DFT results

| Compound | Space group | Method | n-type DOS effective mass [mₑ] | Effective density of states for electrons at T = 300 K [cm^-3] | Energy separation between the two lowest conduction bands [eV] | Valence-band hole effective mass [mₑ] | Density-of-states mass m_d* for holes [mₑ] | Effective density of states at the valence band edge at 300 K [cm^-3] |
|---|---|---|---|---|---|---|---|---|
| At2Ge | #164 | r²SCAN+rVV10 | 0.22 | 2.6e+18 | 0.84 | 0.80 | 3.9 | 2e+20 |